First-principles data

AgPd3Hf2 (P4mm, no. 99) by PBEsol → density of states within about 0.2 eV of the Fermi level 0.373 states/eV per atom, shear modulus (Hill average) 65.96 GPa, Young's modulus (Hill average) 175.1 GPa, elastic constant C11 218.0 GPa, elastic constant C12 159.4 GPa, elastic constant C13 121.6 GPa
Hf4AuSnN2 (P-6m2) by HSE06 → density of states within about 0.2 eV of the Fermi level 0.297 states/eV per atom
Bi3Se3O(0001) (P63/m, no. 176), slab thickness = 12.1 Å by PBEsol → density of states within about 0.2 eV of the Fermi level 0.427 states/eV per atom
ZnCuBa2 (R3m, no. 160) by PBEsol → density of states within about 0.2 eV of the Fermi level 0.831 states/eV per atom, mean Fermi velocity 3.938 10⁵ m/s, shear modulus (Hill average) 6.40 GPa, Young's modulus (Hill average) 16.88 GPa, elastic constant C11 33.35 GPa, elastic constant C12 16.79 GPa